Computed values

Task: estimate the HSE06-D3(BJ)//r2SCAN+rVV10 result for the etch step (*N)2(*NH)SiCl + HF(g) + NH3(g) → (*N)(*NH)SiClF + *NH + NH3(g) (HF breaking the Si-N back bond (to *N), with NH3 as the proton's relay) on (0001)-oriented β-Si₃N₄ capped with Cl and NH at respective areal densities of 6.0 and 6.0 per nm² (lateral cell size: 1.50 nm²) (remark: one edge is a state of the slab's back).
Answer: calculated thin-slab energy gap before the reaction step, taking surface states into account 4.97 eV, pre-reaction highest occupied energy level of the slab with respect to vacuum -7.06 eV, pre-reaction lowest unoccupied energy level of the slab with respect to vacuum -2.09 eV, calculated band gap Eg of the thin slab after reaction (surface states included, any gas-phase product removed) 4.97 eV, E_HOMO − E_vac of the slab (after the step, any gaseous product desorbed) -7.16 eV and slab LUMO energy vs. vacuum after reaction, with any gas-phase product removed -2.18 eV

Q: What does DD-r2SCAN give for Al on Hf's site next to Al on Hf's site in monoclinic HfO2 [P21/c] (net spin 2 μB at charge +2 and 1 μB at charge +1) (remark: the same atoms are lower as another defect)?
A: The generalised configuration coordinate offset ΔQ between the +2 and +1 charge states is 3.53 amu^½ Å and the largest single-atom relaxation between charge states +2 and +1 is 0.34 Å.

Q: What does r2SCAN on HSE06 geometries give for the (N_O + N_O) complex in anatase titanium dioxide [I4₁/amd] (charge -1, spin 1/2, about C1 symmetry, nucleus: Ti with 5 O at 1.92 to 2.00 Å and 1 N at 1.97 Å, 1.97 Å from the atom with the most spin) (remark: this charge is never the stable one; the sign means little, as η is near 1)?
A: The ⁴⁷Ti quadrupolar coupling constant is -13.9 MHz.

Task: estimate the r2SCAN-D4/SMD//B3LYP-D4 result for the reaction of HOCl with SiH(OH)₂(GeH₃) in water to give HCl and SiH(OH)₂(OGeH₃) (1 M undissociated species in pure water, implicit solvent only) (remark: checked against only a few measurements).
Answer: reaction free energy at 25 °C -384.4 kJ/mol

Task: estimate the harmonic transition-state theory on RPBE//rev-vdW-DF2 result for the reaction Mo(NH2)Cp2* → Mo(NH2)(Cp)* + (Cp)* on Mo/N-terminated β-Mo2N(001) (remark: an adsorbate's ring lies on the surface, and has nearly left its metal).
Answer: log10 of the forward rate constant in s⁻¹ at 200 °C 5.4, log10 of the forward rate constant in s⁻¹ at 300 °C 6.7 and log10 of the forward rate constant in s⁻¹ at 400 °C 7.6

Task: estimate the r2SCAN meta-GGA result for an In atom (bonded to 6 O; 3.89 Å from the defect) at interstitial H (charge +1; as a hydroxyl; nearest metals In at 2.3 Å, In at 2.6 Å, In at 2.7 Å, In at 2.9 Å and In at 3.3 Å) in amorphous 3:1:1 indium-gallium-zinc oxide (remark: such values missed their lab check, which had only other elements; a learned potential made the glass; includes a lasting rearrangement of the glass).
Answer: ¹¹⁵In quadrupolar coupling constant C_Q -223 MHz and quadrupolar asymmetry 0.39

Q: What does r2SCAN+rVV10 give for a C atom (in C4H10AlO; bonded to 3 H and C; one of 2 alike) of the adsorbed product of the step Ge-H* + AlMe2(OiPr) → Ge-AlMe(OiPr)* + CH4 on Ge(100)-(2×1), with one H on each dimer atom (coverage 0.78 per nm²) (remark: the product may have lower forms)?
A: The d_C-H is 1.09 Å, the d(C–C) is 1.52 Å and the Δz above the uppermost heavy atom of the adsorbate-free surface is 4.2 Å.

Task: estimate the r2SCAN meta-GGA result for an In atom (bonded to 6 O; 2.80 Å from the defect) at interstitial H (charge -1; as a hydroxyl; nearest metals In at 2.6 Å, In at 2.8 Å, In at 2.8 Å, In at 2.8 Å and In at 2.8 Å) in amorphous oxide of In and Zn in the atomic ratio 5:1 (remark: not checked against measurements; a learned potential made the glass; it may ionize in a larger cell; metals trap two of the electrons, and in HSE06 such forms are almost never as stable as charge +1; includes a lasting rearrangement of the glass; without the cell's charged background, about 0.2 eV higher per unit of positive charge; with the core hole its sign may differ).
Answer: In 1s binding energy shift in the initial-state approximation, relative to the In mean in the pristine film -0.32 eV and change in the atom's initial-state In 1s binding energy on introducing the defect -0.45 eV